First-principles data

Q: What does r²SCAN give for benitoite (BaTiSi$_3$O$_9$) (remark: without LO-TO splitting)?
A: The highest Γ-point phonon frequency is 1135 cm⁻¹.

Task: estimate the r²SCAN result for MgAl$_{10}$O$_{16}$ (space group R3m, no. 160) (at a temperature of 600 K).
Answer: force from third-order IFCs as % of that from second-order IFCs at classical thermal displacements 16, four-phonon scattering as a percentage of all scattering of heat-carrying phonons 4 and off-diagonal contribution to lattice thermal conductivity in percent 15

Task: estimate the r²SCAN result for ordered Mg$_{0.8}$Hg$_{0.2}$S (space group R3m, no. 160).
Answer: highest polar longitudinal optical phonon frequency 422 cm⁻¹

Task: estimate the r2SCAN+U result for SrCoF$_6$ (space group C2/m, no. 12).
Answer: formation energy per atom -2.76 eV atom⁻¹